{"compound": "CH4 adsorbed on the clean InAs(110) surface", "system": "intact molecule, surface coverage 0.64 nm^-2", "method": "r²SCAN+rVV10", "shortest adsorbate-surface C(ads)···In(surf) contact (non-bonded) [angstrom]": 3.19, "largest change in d(C–H) from the free to the adsorbed molecule [angstrom]": 0.004}